Calculations on stannite CuZn2GaSe4 with r²SCAN yield a calculated density of 5.41 g/cc, a signed distance to the hull of all other phases (positive above) of 4 meV/atom and a cohesion energy of 3.18 eV atom⁻¹. Calculations on NbPd2Pt (I4/mmm, tetragonal) with r²SCAN yield a calculated density of 13.49 g/cc, a signed distance to the hull of all other phases (positive above) of 18 meV/atom, a cohesion energy of 5.62 eV atom⁻¹ and a DOS at E_F of 0.49 per eV per atom. Calculations on V3PdCu (I4mm) with r²SCAN yield a calculated density of 7.99 g/cc, a signed distance to the hull of all other phases (positive above) of 0 meV/atom, a cohesion energy of 4.53 eV atom⁻¹ and a DOS at E_F of 0.84 per eV per atom. With r²SCAN, we obtain for Y4Se3S (Cmmm) a calculated density of 5.57 g/cc, a signed distance to the hull of all other phases (positive above) of 4 meV/atom, a cohesion energy of 5.46 eV atom⁻¹ and a DOS at E_F of 0.37 per eV per atom. With r2SCAN+rVV10, we obtain for Na4SiSe4 (Pnma, orthorhombic) a calculated density of 3.17 g/cc, a signed distance to the hull of all other phases (positive above) of 14 meV/atom and a cohesion energy of 3.36 eV atom⁻¹. With r²SCAN, we obtain for GdFe2Ge2 (I4/mmm) a calculated density of 8.14 g/cc, a signed distance to the hull of all other phases (positive above) of -22 meV/atom, a cohesion energy of 4.67 eV atom⁻¹ and a DOS at E_F of 0.34 per eV per atom. With r²SCAN, we obtain for TaNi3 (Pmmn, orthorhombic) a calculated density of 12.30 g/cc, a signed distance to the hull of all other phases (positive above) of 5 meV/atom and a DOS at E_F of 0.59 per eV per atom. Calculations on Zr12Sn3VO32 (I-42m, tetragonal) with r²SCAN yield a calculated density of 6.24 g/cc, a signed distance to the hull of all other phases (positive above) of 47 meV/atom and a cohesion energy of 6.89 eV atom⁻¹. With r²SCAN, we obtain for Ru2Pt (I4/mmm, tetragonal) a calculated density of 15.58 g/cc, a signed distance to the hull of all other phases (positive above) of 9 meV/atom, a cohesion energy of 6.11 eV atom⁻¹ and a DOS at E_F of 0.81 per eV per atom. Calculations on YGa3S6 (R-3) with r²SCAN yield a calculated density of 3.90 g/cc, a signed distance to the hull of all other phases (positive above) of 141 meV/atom and a cohesion energy of 4.11 eV atom⁻¹. Calculations on NaPt4Ga2 (P42/mnm, tetragonal) with r²SCAN yield a calculated density of 13.15 g/cc, a signed distance to the hull of all other phases (positive above) of 38 meV/atom, a cohesion energy of 4.79 eV atom⁻¹ and a DOS at E_F of 0.28 per eV per atom. With r2SCAN+rVV10, we obtain for LaMg3 (Fm-3m) (no spin) a calculated density of 3.36 g/cc, a cohesion energy of 2.57 eV atom⁻¹ and a DOS at E_F of 0.468 per eV per atom. Calculations on Sc2O3 (R-3c, rhombohedral) with r²SCAN yield a calculated density of 3.92 g/cc and a cohesion energy of 7.14 eV atom⁻¹. When Sc2O3 (Ia-3) is measured, the cohesive energy is 7.07 eV per atom (heats of formation). When Sc2O3 (body-centred cubic, Ia-3) is measured, the density is 3.864 g/cm³. Calculations on ZrTi15S32 (R-3m) with r2SCANh yield a calculated density of 3.18 g/cc and a signed distance to the hull of all other phases (positive above) of 23 meV/atom. Calculations on Cd2SiTe4 (I-4, tetragonal) with r²SCAN yield a calculated density of 5.46 g/cc, a signed distance to the hull of all other phases (positive above) of 12 meV/atom and a cohesion energy of 2.63 eV atom⁻¹. Calculations on ZnNiGeO4 (P4122) with r2SCAN+U yield a calculated density of 6.06 g/cc and a signed distance to the hull of all other phases (positive above) of -27 meV/atom. With r2SCAN+rVV10, we obtain for LaAu (Cmcm, orthorhombic) a calculated density of 10.24 g/cc, a signed distance to the hull of all other phases (positive above) of -73 meV/atom, a cohesion energy of 4.89 eV atom⁻¹ and a DOS at E_F of 0.61 per eV per atom. Calculations on K2In7Bi (P4mm) with r2SCAN+rVV10 yield a calculated density of 5.83 g/cc, a signed distance to the hull of all other phases (positive above) of 14 meV/atom, a cohesion energy of 2.52 eV atom⁻¹ and a DOS at E_F of 0.36 per eV per atom. With r2SCAN+rVV10, we obtain for Li9AgCd2 (P-3m1, trigonal) a calculated density of 3.11 g/cc, a signed distance to the hull of all other phases (positive above) of 5 meV/atom, a cohesion energy of 1.83 eV atom⁻¹ and a DOS at E_F of 0.40 per eV per atom. With r2SCAN+rVV10, we obtain for CdRh2O4 (Fd-3m) a calculated density of 7.53 g/cc, a signed distance to the hull of all other phases (positive above) of -31 meV/atom and a cohesion energy of 4.56 eV atom⁻¹. Calculations on CrBe7Sn8Sb16 (I-4, tetragonal) with r²SCAN yield a calculated density of 5.45 g/cc, a signed distance to the hull of all other phases (positive above) of 46 meV/atom, a cohesion energy of 3.03 eV atom⁻¹ and a DOS at E_F of 0.06 per eV per atom. With r2SCAN+rVV10, we obtain for PbSe3 (P21/m, monoclinic) a calculated density of 6.25 g/cc, a signed distance to the hull of all other phases (positive above) of 93 meV/atom and a cohesion energy of 3.04 eV atom⁻¹. With r²SCAN, we obtain for Sc3Zr2N5 (C2/m) a calculated density of 5.53 g/cc, a cohesion energy of 6.86 eV atom⁻¹ and a DOS at E_F of 0.202 per eV per atom. Calculations on LaLuIr4 (F-43m, cubic) with r²SCAN yield a calculated density of 16.43 g/cc, a signed distance to the hull of all other phases (positive above) of 59 meV/atom, a cohesion energy of 6.91 eV atom⁻¹ and a DOS at E_F of 0.46 per eV per atom.